With r2SCAN, we obtain for Nb replacing Al (Nb$_{Al}$) in α-Al$_2$O$_3$ (charge +2) (remark: such values missed their lab check, which had only other elements) an initial-state Al 2p core-level binding energy shift relative to the pristine crystal for an atom 2.8 Å from the defect center of 1.05 eV, an initial-state E$_B$(defective) − E$_B$(pristine) for Al 2p, averaged over 3 atoms 2.9 Å from the defect center of 0.98 eV and an initial-state E$_B$(defective) − E$_B$(pristine) for Al 2p, averaged over 2 atoms 3.3 Å from the defect center of 0.81 eV. Calculations on As replacing Al (As$_{Al}$) in wurtzite AlN (charge +2) with r2SCAN (remark: such values missed their lab check, which had only other elements) yield an initial-state E$_B$(defective) − E$_B$(pristine) for Al 2p, averaged over 10 atoms 3.1 Å from the defect center of 1.12 eV and an initial-state E$_B$(defective) − E$_B$(pristine) for Al 2p, averaged over 2 atoms 3.2 Å from the defect center of 1.15 eV.